According to HISS, TiW2Se6 in P-6m2, hexagonal has a theoretical band gap of 0.22 eV. According to r2SCAN+rVV10, WHfSeTe3 in Pm, monoclinic has a mean distance from the W site to its 6 nearest neighbours of 2.733 Å. According to DFT-PBEsol, CoLiSe2 in R-3m, rhombohedral has a formation energy of -0.61 eV per atom. According to DFT-PBEsol, Al2GaInBAs5 in Cm, monoclinic has a hole mass (harmonic mean over directions) of 0.335 m_e. According to r2SCAN+D3(BJ), PdO2F2 in P-1, triclinic ((100) biaxial strain, ε = +0.8%) (remark: doubtful) has a hole mass (harmonic mean over directions) of 3.439 m_e. At the HSE12 level, Lu6O3N2 in C2/m, monoclinic ((100) biaxial strain, ε = -0.75%) shows a theoretical band gap of 0.00 eV. At the DFT-HSE06 level, VZrHfS6 in P3m1, trigonal shows a largest spin moment on one atom of 1.184 μB. According to DFT-HSE06, BeNaKGeBr6 in R3, rhombohedral has a formation energy of -1.27 eV per atom. According to DFT-PBEsol, CdAuKS2 in P2/c, monoclinic (+1% strain applied along the [100] axis) has a hole mass (harmonic mean over directions) of 0.897 m_e, an energy relative to the unstrained cell of 0.136 meV/atom and a uniaxial stress, positive in tension of 0.231 GPa. At the PET-OMat-S (machine-learned potential) level, Nb15V in Cmmm (+4.5% shear strain between [001] and [100]) shows an energy relative to the unstrained cell of 0.459 meV/atom and a shear stress of 0.357 GPa. At the TM level, MoV2O6 in P-31m, trigonal (+3.6% (0001) biaxial strain, out-of-plane dimension fixed) shows a density of states within about 0.2 eV of the Fermi level of 0.330 states/eV per atom, a spin polarisation near the Fermi level of 99.69 % and a largest spin moment on one atom of 1.431 μB. According to DFT-r2SCAN, V2CrSi6 in C222 (+3% biaxial strain in the (100) plane) has a longest distance from Si to its first shell of neighbours of 2.715 Å and a strain normal to the (100) plane of -1.030 %. At the rVV10 level, C5H6O2 in P2_1/c, monoclinic (1.5 GPa) (remark: doubtful: the cell isn't fully relaxed) shows a lowest optical phonon at the zone centre (negative if imaginary) of 46.79 cm⁻¹. At the PBEsol+SOC level, Ga2CrTi2 in P4/mbm, tetragonal shows a magnetic moment of 0.29 μB per atom. According to DFT-HSE06, PdNb2Se4 in C2/m, monoclinic has a theoretical band gap of 0.00 eV. According to DFT-HSE06, MnFe3Te4 in P-42m (remark: doubtful: it includes the strain energy of another functional's geometry) has a formation energy of -0.20 eV per atom. According to DFT-PBEsol, SnPbIn2Rb2 in P4mm, tetragonal has a formation energy of -0.22 eV per atom. At the DFT-r2SCAN level, ordered WGe0.5Sn1.5 in Cm, monoclinic shows a shortest distance from Ge to its first shell of neighbours of 2.728 Å and a longest distance from Ge to its first shell of neighbours of 2.992 Å. According to DFT-HSE06, GdOCl in P4/nmm (-1.5% uniaxial strain along [001]) has a theoretical band gap of 6.00 eV. According to PET-OMat-S (machine-learned potential), Si3Ge6C in R3m, rhombohedral (-2% strain applied along the [0001] axis) has an energy relative to the unstrained cell of 4.034 meV/atom and a uniaxial stress, positive in tension of -3.187 GPa. At the DFT-r2SCAN level, BiAlPt2ZrHf in I-4, tetragonal (-1% strain applied along the [001] axis) shows a mean transverse strain of 0.321 %. At the SevenNet-0 (machine-learned potential) level, BaSnZrTiO6 in P4mm shows a formation energy of -2.76 eV per atom. At the AM05 level, Sr2Te3 in P-1, triclinic shows a theoretical band gap of 0.75 eV. According to SevenNet-0 (machine-learned potential), TaV3Ir2Co4 in Cmmm has a highest zone-centre vibration of the computed cell of 294.7 cm⁻¹. At the DFT-PBEsol level, K3TeF in Pm-3m shows a volume of 28.5 Å³ per atom. At the HSE06+D3 level, MoF6 in P-31m (at 1 GPa) shows a change in volume of -8.371 %. At the DFT (LDA) level, NiAs-type BaO (-2.4% (11-20) biaxial strain, out-of-plane dimension fixed) shows a median energy of the optical transitions of 7.375 eV, an energy relative to the unstrained cell of 14.65 meV/atom and a mean in-plane stress, positive in tension of -5.250 GPa. According to DFT-r2SCAN, Co4TaSc3 in P4/mmm, tetragonal ((001) biaxial strain, ε = -2%) has a volume of 14.6 Å³ per atom. At the WC level, MoB-type WB (+4.5% strain applied along the [100] axis) shows a density of states within about 0.2 eV of the Fermi level of 0.315 states/eV per atom. At the DFT-PBEsol level, thortveitite-type In2Si2O7 ((010) biaxial strain, ε = -3%) shows a theoretical band gap of 2.86 eV. At the HSE06+D3(BJ) level, PtTaS4 in P2/m, monoclinic shows a volume of 18.6 Å³ per atom. According to MACE-MPA-0 (machine-learned potential), Cu2PtPdO4 in P2/m, monoclinic has a shear modulus (Hill average) of 29.21 GPa, a Young's modulus (Hill average) of 81.00 GPa, a Poisson's ratio (Hill average) of 0.387, a longitudinal speed of sound in a polycrystal of 4.209 km/s, a transverse speed of sound in a polycrystal of 1.809 km/s and an elastic Debye temperature of 270.0 K.